Task: estimate the rMS-RPBEl result for a thin film exposing the (110) face of LiNi2Si (approx. thickness 10 Å, Cd instead of the outermost Li).
Answer: density of states within about 0.2 eV of the Fermi level 0.575 states/eV per atom

Q: What does r2SCAN meta-GGA give for the Na(Ta) defect in MAX-phase Ta2GaC (1-in-16 replacement)?
A: The substitution energy is 2.43 eV.